When ScAgCuCd (#216) is calculated with r²SCAN (remark: without LO-TO splitting), the top zone-centre optical mode is 215 cm⁻¹.